* InGaZnO4 in a low-density amorphous state at 5.24 g/cm³, O atom (bonded to 1 In, 1 Ga and 1 Zn; 3.51 Å from the defect) at interstitial H (charge +1; as a hydroxyl; nearest metals Zn at 2.4 Å, In at 2.6 Å, In at 2.9 Å, In at 3.1 Å and Ga at 3.2 Å): LAK on r2SCAN geometries (remark: such values missed their lab check; a learned potential made the glass) quadrupole coupling C_Q of ¹⁷O 5.20 MHz